Calculations on the aqueous cleavage of the Si-O bond of Si(C3H7)(OH)2-OSiH3 (a cluster model of a low-k film or a silane's monolayer) by OH⁻ (extra explicit waters: 3, etchant: 1 M, mechanism: associative) with LC-ωPBE-D3(BJ)/SMD//B3LYP-D4 (remark: this method missed its lab check) yield a Gibbs energy barrier at 25 °C (largest rise from the reactants or any minimum reached first) of 66.6 kJ/mol and a log10 of the Eyring rate per bond in s⁻¹ (25 °C, 1 mol/L of etchant) of 1.1.
With PBE0-D3(BJ)/SMD//B3LYP-D4, we obtain for the reaction in water in which the HO2⁻ anion oxidizes the Ge–H bond of the Ge cluster model GeH(GeH3)(OH)-H (with 3 extra water molecules treated explicitly, 1 mol L⁻¹ etchant, oxidation via a multistep mechanism) (remark: this method missed its lab check; ωB97M-V's barriers for Ge and SiGe are far above those from measured etch rates) a Gibbs energy barrier at 25 °C (largest rise from the reactants or any minimum reached first) of 99.2 kJ/mol and a log10 of the Eyring rate per bond in s⁻¹ (25 °C, 1 mol/L of etchant) of -4.6.
Calculations on the aqueous cleavage of the Si-Ge bond of Si(GeH3)(OH)2-GeH3 (a cluster model of SiGe) by two HF (3 further explicit waters, etchant at 1 mol/L, its parts already together, associative path) with r2SCAN-D4/SMD//B3LYP-D4 (remark: this method missed its lab check; ωB97M-V's barriers for Ge and SiGe are far above those from measured etch rates) yield a Gibbs energy barrier at 25 °C (largest rise from the reactants or any minimum reached first) of 58.6 kJ/mol and a log10 of the Eyring rate per bond in s⁻¹ (25 °C, 1 mol/L of preassociated etchant) of 2.5.
With LC-ωPBE-D3(BJ)/SMD//B3LYP-D4, we obtain for the aqueous cleavage of the Ga-O bond of GaF2(H2O)-OGa(OH)2(H2O) (a cluster model of Ga2O3) by H2O2 (keeping its O-O bond) (3 further explicit waters, etchant at 1 mol/L, a path on which the metal first binds the new group) (remark: this method missed its lab check; the metal has fewer neighbors than in many solids, so may react far more easily than its film; the metal may hold too few waters; ωB97M-V's barriers on metals are below measured ones; forms with a further bridge, which can be much lower, were left out) a Gibbs energy barrier at 25 °C (largest rise from the reactants or any minimum reached first) of 50.2 kJ/mol and a log10 of the Eyring rate per bond in s⁻¹ (25 °C, 1 mol/L of etchant) of 4.0.
Calculations on the cleavage of the B–O bond in the borosilicate glass model cluster B(OH)2-OSi(OH)3 by aqueous H2SO4 (1 M pre-complexed etchant, +3 explicit H2O, associative route, alternative to the lowest route found) with ωB97M-V/C-PCM//B3LYP-D4 (remark: this method missed its lab check) yield a Gibbs energy barrier at 25 °C (largest rise from the reactants or any minimum reached first) of 59.6 kJ/mol.
Calculations on the aqueous cleavage of the Si-O bond of Si(OH)-O at a corner of the prism Si6O9, on the edge between its two triangles, whose other corners bear H (a cluster model of SiO2) by HF2⁻ (3 further explicit waters, etchant at 1 mol/L, an alternative to the lowest path found, associative path) with LC-ωPBE-D3(BJ)/SMD//B3LYP-D4 (remark: this method missed its lab check) yield a Gibbs energy barrier at 25 °C (largest rise from the reactants or any minimum reached first) of 62.6 kJ/mol.
Calculations on the aqueous SiF3-OSi(OH)3 + H2SO4 reaction (Si–O cleavage, SiO2 cluster model) (1 M pre-complexed etchant, +3 explicit H2O, associative route, alternative to the lowest route found) with PBE0-D3(BJ)/SMD//B3LYP-D4 (remark: this method missed its lab check; rough, as a constrained structure stands in for a saddle) yield a Gibbs energy barrier at 25 °C (largest rise from the reactants or any minimum reached first) of 60.5 kJ/mol.
Calculations on the aqueous Si(SiH3)2(OH)-SiH3 + H3O⁺ reaction (acid hydrolysis of the Si–Si bond in a cluster model of silicon) (direct reaction in 1 M etchant without forming an adduct, 3 extra explicit solvent waters) with ωB97M-V/SMD//B3LYP-D4 (remark: this method missed its lab check; probably too high, as the hydronium must stay beside the bond) yield a Gibbs energy barrier at 25 °C (largest rise from the reactants or any minimum reached first) of 160.5 kJ/mol, a log10 of the Eyring rate per bond in s⁻¹ (25 °C, 1 mol/L of etchant) of -15.3 and a log10 of the second-order Eyring rate constant per bond in L mol⁻¹ s⁻¹ (25 °C, dilute limit) of -15.3.
With ωB97M-V/SMD//B3LYP-D4, we obtain for the aqueous oxidation of the Ge-Ge bond of GeH2(GeH3)-GeH3 (a cluster model of germanium) by HO2⁻ (3 further explicit waters, etchant at 1 mol/L, one-step oxidation) (remark: this method missed its lab check; probably too high, as this functional overestimates saddles with a long O-O bond; ωB97M-V's barriers for Ge and SiGe are far above those from measured etch rates) a Gibbs energy barrier at 25 °C (largest rise from the reactants or any minimum reached first) of 120.7 kJ/mol, a log10 of the Eyring rate per bond in s⁻¹ (25 °C, 1 mol/L of etchant) of -8.4 and a log10 of the second-order Eyring rate constant per bond in L mol⁻¹ s⁻¹ (25 °C, dilute limit) of -8.4.
Calculations on the aqueous cleavage of the In-N bond of InCl2(H2O)-NH2 (a cluster model of InN) by water (3 further explicit waters, in pure water, hydrolysis) with ωB97M-V/C-PCM//B3LYP-D4 (remark: this method missed its lab check; the metal has fewer neighbors than in many solids, so may react far more easily than its film; the metal may hold too few waters; ωB97M-V's barriers on metals are below measured ones) yield a Gibbs energy barrier at 25 °C (largest rise from the reactants or any minimum reached first) of 56.5 kJ/mol and a log10 of the Eyring rate per bond in s⁻¹ (25 °C, in pure water) of 2.9.
Calculations on the aqueous cleavage of the Si-O bond of Si(CH(CH3)2)(OH)2-OSiH3 (a cluster model of a low-k film or a silane's monolayer) by OH⁻ (extra explicit waters: 3, etchant: 1 M, mechanism: associative) with ωB97M-V/C-PCM//B3LYP-D4 (remark: this method missed its lab check) yield a Gibbs energy barrier at 25 °C (largest rise from the reactants or any minimum reached first) of 54.9 kJ/mol and a log10 of the Eyring rate per bond in s⁻¹ (25 °C, 1 mol/L of etchant) of 3.2.
With DLPNO-CCSD(T)/CBS//B3LYP-D4 plus ωB97M-V/SMD solvation, we obtain for the Si-Si bond-breaking attack of HF2⁻(aq) on the SiH2(OH)-SiH2OH cluster model of silicon (extra explicit waters: 3, etchant: 1 M, mechanism: associative) (remark: this method missed its lab check) a Gibbs energy barrier at 25 °C (largest rise from the reactants or any minimum reached first) of 79.9 kJ/mol and a log10 of the Eyring rate per bond in s⁻¹ (25 °C, 1 mol/L of etchant) of -1.2.
With ωB97M-V/C-PCM//B3LYP-D4, we obtain for the aqueous Ga(OH)2(H2O)-OGa(OH)2(H2O) + H3PO4 reaction (Ga–O cleavage, Ga2O3 cluster model) (1 M etchant, 3 extra explicit solvent waters, competing path to the lowest found, bond from metal to incoming group forms first) (remark: this method missed its lab check; the metal has fewer neighbors than in many solids, so may react far more easily than its film; the metal may hold too few waters; ωB97M-V's barriers on metals are below measured ones; forms with a further bridge, which can be much lower, were left out) a Gibbs energy barrier at 25 °C (largest rise from the reactants or any minimum reached first) of 44.8 kJ/mol.
Calculations on the aqueous cleavage of the Ge-O bond of GeH2(SiH3)-OH (a cluster model of SiGe) by HCl (3 further explicit waters, etchant at 1 mol/L, its parts already together, associative path) with ωB97M-V/SMD//B3LYP-D4 (remark: this method missed its lab check) yield a Gibbs energy barrier at 25 °C (largest rise from the reactants or any minimum reached first) of 23.6 kJ/mol and a log10 of the Eyring rate per bond in s⁻¹ (25 °C, 1 mol/L of preassociated etchant) of 8.7.
With PBE0-D3(BJ)/SMD//B3LYP-D4, we obtain for the aqueous cleavage of the Si-Si bond of Si(OSiH3)(SiH3)(OH)-SiH3 (a cluster model of silicon with oxygen) by HF2⁻ (3 further explicit waters, etchant at 1 mol/L, associative path) (remark: this method missed its lab check) a Gibbs energy barrier at 25 °C (largest rise from the reactants or any minimum reached first) of 55.8 kJ/mol and a log10 of the Eyring rate per bond in s⁻¹ (25 °C, 1 mol/L of etchant) of 3.0.
Calculations on the aqueous cleavage of the Si-Si bond of Si(OSiH3)(SiH3)2-SiH3 (a cluster model of silicon under its native oxide) by F⁻ (extra explicit waters: 3, etchant: 1 M, mechanism: associative) with PBE0-D3(BJ)/SMD//B3LYP-D4 (remark: this method missed its lab check) yield a Gibbs energy barrier at 25 °C (largest rise from the reactants or any minimum reached first) of 101.7 kJ/mol and a log10 of the Eyring rate per bond in s⁻¹ (25 °C, 1 mol/L of etchant) of -5.0.
With ωB97M-V/C-PCM//B3LYP-D4, we obtain for hydrolysis of the Si–Si bond in the SiGeSn cluster model Si(SiH3)(SnH3)(OH)-SiH3 in aqueous solution (direct pathway with no adduct intermediate, in pure water, 3 extra water molecules treated explicitly) (remark: this method missed its lab check) a Gibbs energy barrier at 25 °C (largest rise from the reactants or any minimum reached first) of 128.4 kJ/mol and a log10 of the Eyring rate per bond in s⁻¹ (25 °C, in pure water) of -9.7.
With LC-ωPBE-D3(BJ)/SMD//B3LYP-D4, we obtain for the aqueous cleavage of the Hf-O bond of Hf(OH)3-OZr(OH)3 (a cluster model of doped or mixed HfO2) by HF2⁻ (1 M etchant, 3 extra explicit solvent waters, competing path to the lowest found, bond from metal to incoming group forms first) (remark: this method missed its lab check; the metal has fewer neighbors than in many solids, so may react far more easily than its film; the metal may hold too few waters; ωB97M-V's barriers on metals are below measured ones; forms with a further bridge, which can be much lower, were left out) a Gibbs energy barrier at 25 °C (largest rise from the reactants or any minimum reached first) of 62.9 kJ/mol.
With LC-ωPBE-D3(BJ)/SMD//B3LYP-D4, we obtain for the aqueous cleavage of the Al-O bond of [AlF2(H2O)3-OH2]⁺ by water (+3 explicit H2O, pure H2O, H2O exchange) (remark: this method missed its lab check; ωB97M-V's barriers on metals are below measured ones) a Gibbs energy barrier at 25 °C (largest rise from the reactants or any minimum reached first) of 32.5 kJ/mol and a log10 of the Eyring rate per bond in s⁻¹ (25 °C, in pure water) of 7.1.
With ωB97M-V/SMD//B3LYP-D4, we obtain for the attack of two HF molecules in water that cleaves the Si–O bond of Si(OSiH3)3-OH (a molecular model of SiO2) (1 M pre-complexed etchant, +3 explicit H2O, associative route, alternative to the lowest route found) (remark: this method missed its lab check) a Gibbs energy barrier at 25 °C (largest rise from the reactants or any minimum reached first) of 65.3 kJ/mol.
Calculations on the aqueous cleavage of the Si-O bond of Si(CH3)2(OH)-OH (a cluster model of a low-k organosilicate) by HF2⁻ (3 further explicit waters, etchant at 1 mol/L, an alternative to the lowest path found, associative path) with PBE0-D3(BJ)/SMD//B3LYP-D4 (remark: this method missed its lab check) yield a Gibbs energy barrier at 25 °C (largest rise from the reactants or any minimum reached first) of 71.8 kJ/mol.
With ωB97M-V/C-PCM//B3LYP-D4, we obtain for the scission of the Si-N bond of Si(NH2)2F-NHSiH3 (a Si3N4 model cluster) by NH2O⁻ in aqueous solution (microsolvated by 3 extra waters, 1 mol/L etchant, associative route, not the most favorable path found) (remark: this method missed its lab check; ωB97M-V's Si-N barriers are far below those from measured etch rates) a Gibbs energy barrier at 25 °C (largest rise from the reactants or any minimum reached first) of 69.2 kJ/mol.
With PBE0-D3(BJ)/SMD//B3LYP-D4, we obtain for Ge–Si bond cleavage in Ge(SiH3)(OH)2-SiH3 (a cluster model of SiGe) by HF2⁻ in aqueous solution (microsolvated by 4 extra waters, 1 mol/L etchant, associative route, not the most favorable path found) (remark: this method missed its lab check; ωB97M-V's barriers for Ge and SiGe are far above those from measured etch rates) a Gibbs energy barrier at 25 °C (largest rise from the reactants or any minimum reached first) of 134.5 kJ/mol.
With ωB97M-V/SMD//B3LYP-D4, we obtain for the hydrolysis of the Ge-Ge bond in GeH2F-GeH3 (a cluster model of germanium) in aqueous solution (3 additional explicit water molecules, pure water, associative mechanism) (remark: this method missed its lab check; ωB97M-V's barriers for Ge and SiGe are far above those from measured etch rates) a Gibbs energy barrier at 25 °C (largest rise from the reactants or any minimum reached first) of 149.9 kJ/mol and a log10 of the Eyring rate per bond in s⁻¹ (25 °C, in pure water) of -13.5.
Calculations on the aqueous oxidation of the Si-Si bond of SiH2(OH)-SiH2CH3 (a cluster model of carbon-doped silicon) by peracetic acid (with 3 extra water molecules treated explicitly, 1 mol L⁻¹ etchant, oxidation via a multistep mechanism) with LC-ωPBE-D3(BJ)/SMD//B3LYP-D4 (remark: this method missed its lab check) yield a Gibbs energy barrier at 25 °C (largest rise from the reactants or any minimum reached first) of 95.0 kJ/mol and a log10 of the Eyring rate per bond in s⁻¹ (25 °C, 1 mol/L of etchant) of -3.9.
With ωB97M-V/SMD//B3LYP-D4, we obtain for hydrolytic cleavage of the silicon–oxygen bond of the SiO2 model compound SiF3-OSi(OH)F2 by H3O⁺ in aqueous acid (extra explicit waters: 3, etchant: 1 M, mechanism: associative) (remark: this method missed its lab check; probably too high, as the hydronium must stay beside the bond) a Gibbs energy barrier at 25 °C (largest rise from the reactants or any minimum reached first) of 71.4 kJ/mol, a log10 of the Eyring rate per bond in s⁻¹ (25 °C, 1 mol/L of etchant) of 0.3 and a log10 of the second-order Eyring rate constant per bond in L mol⁻¹ s⁻¹ (25 °C, dilute limit) of 0.3.
With ωB97M-V/SMD//B3LYP-D4, we obtain for Ge–O bond cleavage in GeCl(OH)2-OGeH3 (a cluster model of GeO2) by F⁻ in aqueous solution (microsolvated by 3 extra waters, 1 mol/L etchant, associative route, not the most favorable path found) (remark: this method missed its lab check) a Gibbs energy barrier at 25 °C (largest rise from the reactants or any minimum reached first) of 79.5 kJ/mol.
With ωB97M-V/C-PCM//B3LYP-D4, we obtain for aqueous-phase Si–O bond cleavage by H2O, aided by H3PO4, in the SiO_xN_y model cluster Si(NHSiH3)(OSiH3)(OH)-OSiH3 (extra explicit waters: 3, etchant: 1 M, mechanism: associative) (remark: this method missed its lab check) a Gibbs energy barrier at 25 °C (largest rise from the reactants or any minimum reached first) of 96.9 kJ/mol and a log10 of the Eyring rate per bond in s⁻¹ (25 °C, 1 mol/L of etchant) of -4.2.
Calculations on hydrolysis of the Ge–Si bond in the SiGe cluster model GeH(GeH3)2-SiH3 by H2O in aqueous solution (3 additional explicit water molecules, pure water, direct pathway without an adduct, not the lowest path found) with ωB97M-V/SMD//B3LYP-D4 (remark: this method missed its lab check; ωB97M-V's barriers for Ge and SiGe are far above those from measured etch rates) yield a Gibbs energy barrier at 25 °C (largest rise from the reactants or any minimum reached first) of 202.4 kJ/mol.
With LC-ωPBE-D3(BJ)/SMD//B3LYP-D4, we obtain for the HF-assisted hydrolysis of the Si–Cl bond in Si(OH)3-Cl in aqueous solution (direct reaction in 1 M etchant without forming an adduct, 3 extra explicit solvent waters) (remark: this method missed its lab check) a Gibbs energy barrier at 25 °C (largest rise from the reactants or any minimum reached first) of 56.0 kJ/mol and a log10 of the Eyring rate per bond in s⁻¹ (25 °C, 1 mol/L of etchant) of 3.0.
With ωB97M-V/SMD//B3LYP-D4, we obtain for wet-chemical oxidation of the Ge–Ge bond in the germanium model Ge(GeH3)3-GeH3 with aqueous H2O2 as the oxidant (one-step oxidation pathway at c_etchant = 1 M, model with 3 additional explicit H₂O) (remark: this method missed its lab check; B3LYP-D4 and ωB97M-V disagree, so the saddle may be misplaced; probably too high, as this functional overestimates saddles with a long O-O bond; ωB97M-V's barriers for Ge and SiGe are far above those from measured etch rates) a Gibbs energy barrier at 25 °C (largest rise from the reactants or any minimum reached first) of 180.3 kJ/mol, a log10 of the Eyring rate per bond in s⁻¹ (25 °C, 1 mol/L of etchant) of -18.8 and a log10 of the second-order Eyring rate constant per bond in L mol⁻¹ s⁻¹ (25 °C, dilute limit) of -18.8.
Calculations on the scission by HF(aq) with HCl(aq) of the Si–N bond in the SiF3-NHSiH3 cluster model of SiN_x (with 3 extra water molecules treated explicitly, 1 mol L⁻¹ preassembled etchant, via an associative pathway) with PBE0-D3(BJ)/SMD//B3LYP-D4 (remark: this method missed its lab check; ωB97M-V's Si-N barriers are far below those from measured etch rates) yield a Gibbs energy barrier at 25 °C (largest rise from the reactants or any minimum reached first) of 59.3 kJ/mol and a log10 of the Eyring rate per bond in s⁻¹ (25 °C, 1 mol/L of preassociated etchant) of 2.4.